Computed values

* Ti2TcCo (Fm-3m), (331) surface: r²SCAN surface energy σ 2.87 J/m2
* NiCrO4 (Cmcm), (011) surface: r²SCAN surface energy σ 0.61 J/m2
* monoclinic YSc$_3$O$_6$(10$\bar{3}$) (P2$_1$/m): r²SCAN surface energy σ 1.45 J/m2
* HgZn3S4 (I-42m), (001) surface: r2SCAN+rVV10 surface energy σ 0.68 J/m2
* orthorhombic Zr$_5$Rh$_2$In$_4$(041) (Pbam): r²SCAN surface energy σ 1.54 J/m2
* tetragonal Ta$_4$NbGe$_3$(001) (I4/mcm): r²SCAN surface energy σ 1.99 J/m2
* BaAg2SnS4 (I222), (011) surface: r2SCAN+rVV10 surface energy σ 0.57 J/m2
* cubic Cr$_3$RhN(111) (Pm$\bar{3}$m): r²SCAN surface energy σ 2.21 J/m2
* hexagonal Zr$_2$GeN(21$\bar{3}$0) (P6$_3$/mmc): r²SCAN surface energy σ 1.59 J/m2
* cubic ordered Mg$_{0.25}$Cd$_{0.75}$Te(100) (P$\bar{4}$3m): r²SCAN surface energy σ 0.36 J/m2
* Sr3Ga2O6 (R3c), (0001) surface: r²SCAN (remark: may be polar) surface energy σ 1.01 J/m2
* CoAs2O6 (P-31m), (11-22) surface: r2SCAN+U+rVV10 surface energy σ 1.35 J/m2
* orthorhombic BaAu$_2$As$_4$(001) (Fddd): r²SCAN surface energy σ 0.38 J/m2
* Rb2Pb2Te3 (C2/c), (111) surface: r2SCAN+rVV10 surface energy σ 0.29 J/m2
* orthorhombic BaCdSb$_2$(101) (Pnma): r2SCAN+rVV10 surface energy σ 0.66 J/m2
* RuIr2 (Immm), (015) surface: r²SCAN surface energy σ 2.92 J/m2
* tetragonal Nb$_4$N$_3$(001): LDA surface energy σ 2.11 J/m2
* LaAgAl2 (Cmcm), (111) surface: r²SCAN surface energy σ 1.11 J/m2
* orthorhombic Zr$_2$SeS$_2$(100) (Fddd): r²SCAN surface energy σ 0.52 J/m2
* cubic calcium metasilicate perovskite(310): r²SCAN surface energy σ 1.32 J/m2
* half-Heusler HfNiSn (F-43m), (111) surface, no spin: r²SCAN surface energy σ 1.96 J/m2
* tetragonal VCuAl$_2$(110) (P4/mmm): r2SCAN+rVV10 surface energy σ 2.24 J/m2
* orthorhombic ordered TiGe$_{1.5}$Si$_{0.5}$(001) (Pmma): r²SCAN surface energy σ 1.22 J/m2
* ScHf4N5 (R-3m), (10-17) surface: r2SCAN+rVV10 surface energy σ 2.12 J/m2